Computed values

3C-SiC (F-43m), H on C's site, charge +3, no free-carrier scattering, 1e20 defects/cm³ by HSE06 (partly with r²SCAN force constants) + T-matrix and Boltzmann transport (remark: the same calculation in r2SCAN missed its lab check on dopants that give free carriers; the defect's scattering is probably a little low; from a small supercell, whose images affect the defect strongly; rough, as an atom is too loosely held to be harmonic) → mode-averaged phonon-defect scattering rate at ν = 2 THz 1.6 ns⁻¹, mode-averaged phonon-defect scattering rate at ν = 3 THz 14 ns⁻¹, mode-averaged phonon-defect scattering rate at ν = 4 THz 150 ns⁻¹, mode-averaged phonon-defect scattering rate at ν = 6 THz 220 ns⁻¹, mode-averaged phonon-defect scattering rate at ν = 8 THz 100 ns⁻¹, mode-averaged phonon-defect scattering rate at ν = 12 THz 100 ns⁻¹
ZnInGaO4 (R3m), As on In's site, ordered model, charge +2, no free-carrier scattering, 1e20 defects/cm³ by r²SCAN + T-matrix and Boltzmann transport (remark: this method missed its lab check on dopants that give free carriers; the defect's scattering is probably a little low; the real, disordered material conducts heat much less well) → mode-averaged phonon-defect scattering rate at ν = 0.5 THz 0.019 ns⁻¹, mode-averaged phonon-defect scattering rate at ν = 1 THz 0.25 ns⁻¹, mode-averaged phonon-defect scattering rate at ν = 1.5 THz 1.3 ns⁻¹, mode-averaged phonon-defect scattering rate at ν = 2 THz 4.0 ns⁻¹, mode-averaged phonon-defect scattering rate at ν = 3 THz 54 ns⁻¹, mode-averaged phonon-defect scattering rate at ν = 4 THz 89 ns⁻¹
zinc-blende AlAs (F-43m), In on Al's site, neutral, 1e20 defects/cm³ by PBEsol (partly with r²SCAN force constants) + T-matrix and Boltzmann transport (remark: the same calculation in r2SCAN missed its lab check) → mode-averaged phonon-defect scattering rate at ν = 0.5 THz 0.032 ns⁻¹, mode-averaged phonon-defect scattering rate at ν = 1 THz 0.98 ns⁻¹, mode-averaged phonon-defect scattering rate at ν = 1.5 THz 26 ns⁻¹, mode-averaged phonon-defect scattering rate at ν = 2 THz 110 ns⁻¹, mode-averaged phonon-defect scattering rate at ν = 3 THz 35 ns⁻¹, mode-averaged phonon-defect scattering rate at ν = 4 THz 32 ns⁻¹
cubic BN, oxygen interstitial, charge -2, no free-carrier scattering, 1e20 defects/cm³ by r²SCAN + T-matrix and Boltzmann transport (remark: this method missed its lab check on dopants that give free carriers; the defect's scattering is probably a little low) → mode-averaged phonon-defect scattering rate at ν = 3 THz 1.1 ns⁻¹, mode-averaged phonon-defect scattering rate at ν = 4 THz 3.6 ns⁻¹, mode-averaged phonon-defect scattering rate at ν = 6 THz 21 ns⁻¹, mode-averaged phonon-defect scattering rate at ν = 8 THz 100 ns⁻¹, mode-averaged phonon-defect scattering rate at ν = 12 THz 250 ns⁻¹, mode-averaged phonon-defect scattering rate at ν = 16 THz 250 ns⁻¹
InP, oxygen dopant on a phosphorus site, charge -1, no free-carrier scattering, 1e20 defects/cm³ by HSE06 (partly with r²SCAN force constants) + T-matrix and Boltzmann transport (remark: the same calculation in r2SCAN missed its lab check on dopants that give free carriers; the defect's scattering is probably a little low; from a small supercell, whose images affect the defect strongly) → mode-averaged phonon-defect scattering rate at ν = 0.5 THz 0.092 ns⁻¹, mode-averaged phonon-defect scattering rate at ν = 1 THz 2.4 ns⁻¹, mode-averaged phonon-defect scattering rate at ν = 1.5 THz 49 ns⁻¹, mode-averaged phonon-defect scattering rate at ν = 2 THz 69 ns⁻¹, mode-averaged phonon-defect scattering rate at ν = 3 THz 53 ns⁻¹
monoclinic HfO2, tantalum dopant on a hafnium site, charge +1, no free-carrier scattering, 1e20 defects/cm³ by PBEsol (partly with r²SCAN force constants) + T-matrix and Boltzmann transport (remark: the same calculation in r2SCAN missed its lab check on dopants that give free carriers; the defect's scattering is probably a little low; the change in the bonds probably reaches beyond the atoms calculated; the host's anharmonic force constants fit less well than usual) → mode-averaged phonon-defect scattering rate at ν = 1.5 THz 0.20 ns⁻¹, mode-averaged phonon-defect scattering rate at ν = 2 THz 0.72 ns⁻¹, mode-averaged phonon-defect scattering rate at ν = 3 THz 4.5 ns⁻¹, mode-averaged phonon-defect scattering rate at ν = 4 THz 9.6 ns⁻¹, mode-averaged phonon-defect scattering rate at ν = 6 THz 14 ns⁻¹, mode-averaged phonon-defect scattering rate at ν = 8 THz 28 ns⁻¹
GaN, tungsten dopant on a gallium site, charge +3, no free-carrier scattering, 1e20 defects/cm³ by r²SCAN + T-matrix and Boltzmann transport (remark: this method missed its lab check on dopants that give free carriers; the defect's scattering is probably a little low) → mode-averaged phonon-defect scattering rate at ν = 1 THz 0.19 ns⁻¹, mode-averaged phonon-defect scattering rate at ν = 1.5 THz 1.1 ns⁻¹, mode-averaged phonon-defect scattering rate at ν = 2 THz 4.0 ns⁻¹, mode-averaged phonon-defect scattering rate at ν = 3 THz 38 ns⁻¹, mode-averaged phonon-defect scattering rate at ν = 4 THz 100 ns⁻¹, mode-averaged phonon-defect scattering rate at ν = 6 THz 100 ns⁻¹
zinc-blende AlP (F-43m), antimony dopant on an aluminum site, charge +2, no free-carrier scattering, 1e20 defects/cm³ by PBEsol (partly with r²SCAN force constants) + T-matrix and Boltzmann transport (remark: the same calculation in r2SCAN missed its lab check on dopants that give free carriers; the defect's scattering is probably a little low) → mode-averaged phonon-defect scattering rate at ν = 1 THz 0.70 ns⁻¹, mode-averaged phonon-defect scattering rate at ν = 1.5 THz 5.8 ns⁻¹, mode-averaged phonon-defect scattering rate at ν = 2 THz 44 ns⁻¹, mode-averaged phonon-defect scattering rate at ν = 3 THz 120 ns⁻¹, mode-averaged phonon-defect scattering rate at ν = 4 THz 89 ns⁻¹, mode-averaged phonon-defect scattering rate at ν = 6 THz 50 ns⁻¹
GaAs, hafnium dopant on a gallium site, charge +1, no free-carrier scattering, 1e20 defects/cm³ by PBEsol (partly with r²SCAN force constants) + T-matrix and Boltzmann transport (remark: the same calculation in r2SCAN missed its lab check on dopants that give free carriers; the defect's scattering is probably a little low; from a small supercell, whose images affect the defect strongly) → mode-averaged phonon-defect scattering rate at ν = 0.5 THz 0.15 ns⁻¹, mode-averaged phonon-defect scattering rate at ν = 1 THz 4.2 ns⁻¹, mode-averaged phonon-defect scattering rate at ν = 1.5 THz 120 ns⁻¹, mode-averaged phonon-defect scattering rate at ν = 2 THz 94 ns⁻¹, mode-averaged phonon-defect scattering rate at ν = 3 THz 46 ns⁻¹, mode-averaged phonon-defect scattering rate at ν = 4 THz 18 ns⁻¹
beta-Ga2O3, nitrogen dopant on an oxygen site, threefold (two tetrahedral Ga neighbors) O site, charge -1, no free-carrier scattering, 1e20 defects/cm³ by HSE06 (partly with r²SCAN force constants) + T-matrix and Boltzmann transport (remark: the same calculation in r2SCAN missed its lab check on dopants that give free carriers; the defect's scattering is probably a little low; the longest shear waves are probably too slow) → mode-averaged phonon-defect scattering rate at ν = 1 THz 0.049 ns⁻¹
cubic In2O3, magnesium interstitial, charge +2, no free-carrier scattering, 1e20 defects/cm³ by PBEsol (partly with r²SCAN force constants) + T-matrix and Boltzmann transport (remark: the same calculation in r2SCAN missed its lab check on dopants that give free carriers; the defect's scattering is probably a little low) → mode-averaged phonon-defect scattering rate at ν = 0.5 THz 0.025 ns⁻¹, mode-averaged phonon-defect scattering rate at ν = 1 THz 0.52 ns⁻¹, mode-averaged phonon-defect scattering rate at ν = 1.5 THz 3.8 ns⁻¹, mode-averaged phonon-defect scattering rate at ν = 2 THz 19 ns⁻¹, mode-averaged phonon-defect scattering rate at ν = 3 THz 110 ns⁻¹, mode-averaged phonon-defect scattering rate at ν = 4 THz 110 ns⁻¹
GaP, hydrogen dopant on a phosphorus site, neutral, H relaxed off the site, like an interstitial beside a vacancy, 1e20 defects/cm³ by r²SCAN + T-matrix and Boltzmann transport (remark: this method missed its lab check) → mode-averaged phonon-defect scattering rate at ν = 0.5 THz 0.039 ns⁻¹, mode-averaged phonon-defect scattering rate at ν = 1 THz 0.75 ns⁻¹, mode-averaged phonon-defect scattering rate at ν = 1.5 THz 5.8 ns⁻¹, mode-averaged phonon-defect scattering rate at ν = 2 THz 58 ns⁻¹, mode-averaged phonon-defect scattering rate at ν = 3 THz 74 ns⁻¹
AlN, molybdenum dopant on an aluminum site, charge +3, no free-carrier scattering, 1e20 defects/cm³ by HSE06 (partly with r²SCAN force constants) + T-matrix and Boltzmann transport (remark: the same calculation in r2SCAN missed its lab check on dopants that give free carriers; the defect's scattering is probably a little low; from a small supercell, whose images affect the defect strongly) → mode-averaged phonon-defect scattering rate at ν = 2 THz 1.5 ns⁻¹, mode-averaged phonon-defect scattering rate at ν = 3 THz 11 ns⁻¹, mode-averaged phonon-defect scattering rate at ν = 4 THz 76 ns⁻¹, mode-averaged phonon-defect scattering rate at ν = 6 THz 200 ns⁻¹, mode-averaged phonon-defect scattering rate at ν = 8 THz 160 ns⁻¹, mode-averaged phonon-defect scattering rate at ν = 12 THz 200 ns⁻¹
cubic BAs (F-43m), tin dopant on a boron site, charge +1, no free-carrier scattering, 1e20 defects/cm³ by HSE06 (partly with r²SCAN force constants) + T-matrix and Boltzmann transport (remark: the same calculation in r2SCAN missed its lab check on dopants that give free carriers; from a small supercell, whose images affect the defect strongly) → mode-averaged phonon-defect scattering rate at ν = 1.5 THz 0.86 ns⁻¹, mode-averaged phonon-defect scattering rate at ν = 2 THz 4.6 ns⁻¹, mode-averaged phonon-defect scattering rate at ν = 3 THz 290 ns⁻¹, mode-averaged phonon-defect scattering rate at ν = 4 THz 67 ns⁻¹, mode-averaged phonon-defect scattering rate at ν = 6 THz 66 ns⁻¹, mode-averaged phonon-defect scattering rate at ν = 8 THz 43 ns⁻¹
zinc-blende InAs (F-43m), F on As's site, charge +2, F relaxed off the site, no free-carrier scattering, 1e20 defects/cm³ by PBEsol (partly with r²SCAN force constants) + T-matrix and Boltzmann transport (remark: the same calculation in r2SCAN missed its lab check on dopants that give free carriers; the defect's scattering is probably a little low; the host's gap nearly or wholly closes in this functional; rough, as a distortion around the defect is nearly unstable) → mode-averaged phonon-defect scattering rate at ν = 0.5 THz 1.5 ns⁻¹, mode-averaged phonon-defect scattering rate at ν = 1 THz 73 ns⁻¹, mode-averaged phonon-defect scattering rate at ν = 1.5 THz 74 ns⁻¹, mode-averaged phonon-defect scattering rate at ν = 2 THz 75 ns⁻¹
Si, substitutional chromium dopant, neutral, 2 unpaired electrons, 1e20 defects/cm³ by PBEsol (partly with r²SCAN force constants) + T-matrix and Boltzmann transport (remark: the same calculation in r2SCAN missed its lab check; leaves out scattering by the defect's spin or reorientation; from a small supercell, whose images affect the defect strongly) → mode-averaged phonon-defect scattering rate at ν = 1 THz 0.28 ns⁻¹, mode-averaged phonon-defect scattering rate at ν = 1.5 THz 1.8 ns⁻¹, mode-averaged phonon-defect scattering rate at ν = 2 THz 9.7 ns⁻¹, mode-averaged phonon-defect scattering rate at ν = 3 THz 140 ns⁻¹, mode-averaged phonon-defect scattering rate at ν = 4 THz 130 ns⁻¹, mode-averaged phonon-defect scattering rate at ν = 6 THz 99 ns⁻¹
MgO, niobium dopant on a magnesium site, neutral, 3 unpaired electrons, 1e20 defects/cm³ by PBEsol (partly with r²SCAN force constants) + T-matrix and Boltzmann transport (remark: the same calculation in r2SCAN missed its lab check; leaves out scattering by the defect's spin or reorientation) → mode-averaged phonon-defect scattering rate at ν = 2 THz 1.1 ns⁻¹, mode-averaged phonon-defect scattering rate at ν = 3 THz 6.4 ns⁻¹, mode-averaged phonon-defect scattering rate at ν = 4 THz 27 ns⁻¹, mode-averaged phonon-defect scattering rate at ν = 6 THz 170 ns⁻¹, mode-averaged phonon-defect scattering rate at ν = 8 THz 67 ns⁻¹, mode-averaged phonon-defect scattering rate at ν = 12 THz 120 ns⁻¹
ZnO, selenium dopant on an oxygen site, neutral, 1e20 defects/cm³ by r²SCAN + T-matrix and Boltzmann transport (remark: this method missed its lab check) → mode-averaged phonon-defect scattering rate at ν = 1.5 THz 8.3 ns⁻¹, mode-averaged phonon-defect scattering rate at ν = 2 THz 86 ns⁻¹, mode-averaged phonon-defect scattering rate at ν = 3 THz 45 ns⁻¹, mode-averaged phonon-defect scattering rate at ν = 4 THz 42 ns⁻¹
α-Al2O3 (R-3c), interstitial Cu, charge +1, no free-carrier scattering, 1e20 defects/cm³ by HSE06 (partly with r²SCAN force constants) + T-matrix and Boltzmann transport (remark: the same calculation in r2SCAN missed its lab check on dopants that give free carriers; the defect's scattering is probably a little low) → mode-averaged phonon-defect scattering rate at ν = 2 THz 8.3 ns⁻¹, mode-averaged phonon-defect scattering rate at ν = 3 THz 8.5 ns⁻¹, mode-averaged phonon-defect scattering rate at ν = 4 THz 52 ns⁻¹, mode-averaged phonon-defect scattering rate at ν = 6 THz 97 ns⁻¹, mode-averaged phonon-defect scattering rate at ν = 8 THz 130 ns⁻¹, mode-averaged phonon-defect scattering rate at ν = 12 THz 150 ns⁻¹
diamond (C), substitutional iron dopant, neutral, 1e20 defects/cm³ by PBEsol (partly with r²SCAN force constants) + T-matrix and Boltzmann transport (remark: the same calculation in r2SCAN missed its lab check; from a small supercell, whose images affect the defect strongly) → mode-averaged phonon-defect scattering rate at ν = 4 THz 1.1 ns⁻¹, mode-averaged phonon-defect scattering rate at ν = 6 THz 14 ns⁻¹, mode-averaged phonon-defect scattering rate at ν = 8 THz 490 ns⁻¹, mode-averaged phonon-defect scattering rate at ν = 12 THz 73 ns⁻¹, mode-averaged phonon-defect scattering rate at ν = 16 THz 110 ns⁻¹, mode-averaged phonon-defect scattering rate at ν = 24 THz 98 ns⁻¹
zinc-blende Ge0.5Si0.5, niobium dopant on a silicon site, ordered model, charge -1, 2 unpaired electrons, no free-carrier scattering, 1e20 defects/cm³ by r²SCAN + T-matrix and Boltzmann transport (remark: this method missed its lab check on dopants that give free carriers; leaves out scattering by the defect's spin or reorientation; the real, disordered material conducts heat much less well) → mode-averaged phonon-defect scattering rate at ν = 0.5 THz 0.038 ns⁻¹, mode-averaged phonon-defect scattering rate at ν = 1 THz 0.73 ns⁻¹, mode-averaged phonon-defect scattering rate at ν = 1.5 THz 6.1 ns⁻¹, mode-averaged phonon-defect scattering rate at ν = 2 THz 150 ns⁻¹, mode-averaged phonon-defect scattering rate at ν = 3 THz 130 ns⁻¹, mode-averaged phonon-defect scattering rate at ν = 4 THz 83 ns⁻¹
wurtzite BeO (P6_3mc), gallium dopant on a beryllium site, charge +1, no free-carrier scattering, 1e20 defects/cm³ by r²SCAN + T-matrix and Boltzmann transport (remark: this method missed its lab check on dopants that give free carriers; the defect's scattering is probably a little low) → mode-averaged phonon-defect scattering rate at ν = 3 THz 5.5 ns⁻¹, mode-averaged phonon-defect scattering rate at ν = 4 THz 45 ns⁻¹, mode-averaged phonon-defect scattering rate at ν = 6 THz 320 ns⁻¹, mode-averaged phonon-defect scattering rate at ν = 8 THz 90 ns⁻¹, mode-averaged phonon-defect scattering rate at ν = 12 THz 71 ns⁻¹, mode-averaged phonon-defect scattering rate at ν = 16 THz 78 ns⁻¹
Ge, substitutional sulfur dopant, charge +1, 1 unpaired electron, no free-carrier scattering, 1e20 defects/cm³ by HSE06 (partly with r²SCAN force constants) + T-matrix and Boltzmann transport (remark: the same calculation in r2SCAN missed its lab check on dopants that give free carriers; leaves out scattering by the defect's spin or reorientation; from a small supercell, whose images affect the defect strongly) → mode-averaged phonon-defect scattering rate at ν = 0.5 THz 0.24 ns⁻¹, mode-averaged phonon-defect scattering rate at ν = 1 THz 5.2 ns⁻¹, mode-averaged phonon-defect scattering rate at ν = 1.5 THz 53 ns⁻¹, mode-averaged phonon-defect scattering rate at ν = 2 THz 87 ns⁻¹, mode-averaged phonon-defect scattering rate at ν = 3 THz 41 ns⁻¹, mode-averaged phonon-defect scattering rate at ν = 4 THz 24 ns⁻¹
InN, magnesium dopant on an indium site, charge -1, no free-carrier scattering, 1e20 defects/cm³ by HSE06 (partly with r²SCAN force constants) + T-matrix and Boltzmann transport (remark: the same calculation in r2SCAN missed its lab check on dopants that give free carriers; the defect's scattering is probably a little low) → mode-averaged phonon-defect scattering rate at ν = 0.5 THz 0.013 ns⁻¹, mode-averaged phonon-defect scattering rate at ν = 1 THz 0.20 ns⁻¹, mode-averaged phonon-defect scattering rate at ν = 1.5 THz 0.96 ns⁻¹, mode-averaged phonon-defect scattering rate at ν = 2 THz 2.9 ns⁻¹, mode-averaged phonon-defect scattering rate at ν = 3 THz 27 ns⁻¹, mode-averaged phonon-defect scattering rate at ν = 4 THz 52 ns⁻¹